Within rev-vdW-DF2, atomic N adsorbed as a layer on the Si-terminated (10-12) face of NbSi₂ (9.8 N/nm²) (remark: this method missed its lab check on pure metals; the layer reconstructs the surface, and other reconstructions may be lower) is found to have an average adsorption energy per N atom relative to NH₃(g) − 3/2 H₂(g), negative if exothermic of 0.01 eV.